With r²SCAN+rVV10, we obtain for the band of the rock of CH3 bonded to Ge (2 modes per cell) at the reacting site after the step SiH3CH3(g) → SiH3* + CH3* (at neighbouring atoms of two dimers in one row (bare Ge and bare Ge)) on H/Si(001)-(2×1) (fully covered apart from the reacting sites) (cell covering 2.4 square nanometres) (remark: the product may have lower forms) a harmonic wavenumber (intensity-weighted mean) of 793 cm-1 and a harmonic wavenumber with D in place of H of 602 cm-1. With rev-vdW-DF2, we obtain for the band of the bend of NH bonded to two Si (the higher in wavenumber of 2 such; 2 modes per cell) at the reacting site before the step N-H* + MoCl5 → N-MoCl4* + HCl on β-Si3N4(0001) with 6.0 NH2/nm² and 6.0 NH/nm² (cell covering 1.5 square nanometres) (remark: such values missed their lab check in r2SCAN+rVV10) a harmonic wavenumber (intensity-weighted mean) of 1191 cm-1. Calculations on the band of the antisymmetric Si-H stretch of SiH3 bonded to O (one mode per cell) at the reacting site after the step Hf-O-H* + SiH3(NiPr2) → Hf-O-SiH3* + HNiPr2 (earlier: HfCl4 binds at O-H and loses Cl as HCl, then H2O replaces the grafted group's Cl with OH, releasing HCl (three times)) on (101) surface of α-cristobalite SiO2 with 4.9 Q³ silanols/nm² (cell covering 1.6 square nanometres) with DFT-PBEsol (remark: such values missed their lab check in r2SCAN+rVV10; the product may have lower forms) yield a harmonic wavenumber of 2141 cm-1. Calculations on the band of the antisymmetric C-H stretch of CH3 bonded to C (6 modes per cell) at the reacting site after the step Ge-H* + Hf(NEtMe)4 → Ge-Hf(NEtMe)3* + HNEtMe on Ge(100)-(2×1)-H phase with all dimers doubly occupied as H–Ge–Ge–H (cell covering 1.3 square nanometres) with DFT-PBEsol (remark: the product may have lower forms) yield a harmonic wavenumber (intensity-weighted mean) of 3031 cm-1. With RPBE at r²SCAN's lattice, we obtain for a tantalum atom occupying a hafnium lattice site paired with interstitial nitrogen in monoclinic HfO2 (space group P2_1/c) (charge 0, at a 3-fold site of O, C1 symmetry, local vibrational mode: the only one, mainly a stretch of O-N) (remark: its lab check passed, but had no case like this) a harmonic wavenumber of 890 cm-1. With PBEsol at r²SCAN's lattice, we obtain for C on Si's site next to Ge on Si's site in 4H-SiC (space group P63mc) (4H polytype, charge 0, Cs symmetry, local vibrational mode: the 2nd highest of 4, mainly a stretch of C-C, in a phonon gap) (remark: its lab check passed, but had no case like this) a harmonic wavenumber of 699 cm-1. Calculations on the band of the antisymmetric C-H stretch of CH3 bonded to N (the lower in wavenumber of 2 such; 9 modes per cell) at the reacting site after the step Si-H* + Hf(NMe2)4 → Si-Hf(NMe2)3* + HNMe2 on Si0.5Ge0.5(100)-(2×1), with one H on each dimer atom (1.2 nm² cell) with rev-vdW-DF2 (remark: one random arrangement of the alloy; the product may have lower forms) yield a harmonic wavenumber (intensity-weighted mean) of 2907 cm-1. Calculations on a magnesium atom occupying a zinc lattice site paired with interstitial hydrogen in InGaZnO4 (space group P2/m) (Ga and Zn ordered in rows, charge +1, C1 symmetry, local vibrational mode: the 2nd highest of 3, a bend or wag of H across its bond to O) with DFT (r2SCAN) yield a harmonic wavenumber of 877 cm-1 and a harmonic wavenumber (¹⁸O in place of ¹⁶O at an O 0.97 Å from the defect's H) of 874 cm-1.